Simulation summary

| Compound | Case | Functional | Remark | net Rh loading per cycle at T = 200 °C [atoms/nm²] | net Rh loading per cycle at T = 300 °C [atoms/nm²] | net Rh loading per cycle at T = 400 °C [atoms/nm²] |
|---|---|---|---|---|---|---|
| thermal ALD of Rh on the Rh(111) surface from alternating pulses of [RhCl(CO)₂]2 and N₂H₄ | doses: 10 Pa for 2 s then 100 Pa for 10 s, with 5 s purges | a mean-field microkinetic model on RPBE//rev-vdW-DF2 (worse than guessing on published processes) | this model missed its lab check; the model has no sink for the precursor's carbon, so any that stays limits growth; unlimited, CVD-like growth from an endless supply of gas | 10 | 880 | 2700 |